Calculated properties

Q: What does DFT (r2SCAN) give for GaGeZn2 (Pmma) (remark: doubtful: it relaxed to a cell whose proportions differ from the given one's by over 8%)?
A: The density of states within about 0.2 eV of the Fermi level is 0.347 states/eV per atom.

Q: What does DFT-PBEsol give for BiSc4Se3 (Pmmm) (-1.2% strain applied along the [010] axis)?
A: The density of states within about 0.2 eV of the Fermi level is 0.542 states/eV per atom, the energy relative to the unstrained cell is 1.949 meV/atom and the uniaxial stress, positive in tension is -2.387 GPa.

Task: estimate the DFT (r2SCAN) result for PdCoNiAuIn6 (Pm).
Answer: density of states within about 0.2 eV of the Fermi level 0.335 states/eV per atom

Q: What does hybrid DFT (HSE06) give for PuRh3 (Pm-3m) (under biaxial strain of +2% in the (110) plane) (remark: doubtful: the cells may be in different spin or electronic states, so their differences needn't come from the stated change)?
A: The density of states within about 0.2 eV of the Fermi level is 1.012 states/eV per atom and the mean Fermi velocity is 3.353 10⁵ m/s.

Q: What does DFT (LDA) give for V5Ru3 (P4/mmm) (+0.75% biaxial strain in the (001) plane)?
A: The density of states within about 0.2 eV of the Fermi level is 1.123 states/eV per atom.

Task: estimate the DFT-PBEsol result for Ta2GaC MAX phase (P63/mmc) (at 4 GPa).
Answer: density of states within about 0.2 eV of the Fermi level 0.368 states/eV per atom

Task: estimate the DFT (r2SCAN) result for F6MoNa2 (P-31m) (under biaxial strain of -0.75% in the (10-10) plane).
Answer: density of states within about 0.2 eV of the Fermi level 0.644 states/eV per atom, spin polarisation near the Fermi level 100 %, largest spin moment on one atom 1.746 μB, energy relative to the unstrained cell -4.247 meV/atom and mean in-plane stress, positive in tension -0.506 GPa

Q: What does MS0 give for GeBiS (C2/m)?
A: The density of states within about 0.2 eV of the Fermi level is 0.153 states/eV per atom.

Task: estimate the DFT-PBEsol result for MnP-type vanadium(II) sulfide.
Answer: density of states within about 0.2 eV of the Fermi level 0.902 states/eV per atom

Q: What does DFT (r2SCAN) give for FeMn3Pt4 (P4/mmm) (remark: not the ground state)?
A: The density of states within about 0.2 eV of the Fermi level is 0.371 states/eV per atom, the spin polarisation near the Fermi level is -39.52 %, the largest spin moment on one atom is 4.159 μB and the orbital moment of the most magnetic element is 0.021 μB.

Q: What does DFT (r2SCAN) give for Hf2Mn (C2/m) (on the lattice of Hf2Mo)?
A: The density of states within about 0.2 eV of the Fermi level is 0.879 states/eV per atom, the spin polarisation near the Fermi level is 11.53 % and the largest spin moment on one atom is 3.745 μB.

Q: What does SCAN give for Au3Co2Ti3 (P-62m) (at a pressure of 4 GPa)?
A: The density of states within about 0.2 eV of the Fermi level is 0.682 states/eV per atom.

Task: estimate the TM result for titanium (Ti) (R-3m) (-0.8% strain applied along the [1-100] axis).
Answer: density of states within about 0.2 eV of the Fermi level 1.183 states/eV per atom and mean Fermi velocity 2.756 10⁵ m/s

Task: estimate the PBEsol+SOC result for Ti4FeAl5 (P4/mmm) (on the lattice of Mn4FeAl5).
Answer: density of states within about 0.2 eV of the Fermi level 0.821 states/eV per atom

Task: estimate the mTASK result for As3GaIn3P (P4/mmm) (under biaxial strain of +1.2% in the (001) plane).
Answer: density of states within about 0.2 eV of the Fermi level 0.481 states/eV per atom

Task: estimate the DFT (r2SCAN) result for GeInMg2Sr (I4mm) (at a pressure of 3 GPa).
Answer: density of states within about 0.2 eV of the Fermi level 0.227 states/eV per atom